Calculations on an O vacancy with added H near the interface of amorphous HfO2 on amorphous In3GaZn2O8 (0.5 Å into the amorphous In3GaZn2O8 from interface 1) with TASK (remark: one site in one model; the passivant doesn't stay bonded at the defect; the same calculation in HSE06 missed its lab check) yield a (+3/+1) charge transition level above the VBM of amorphous In3GaZn2O8 of 0.81 eV.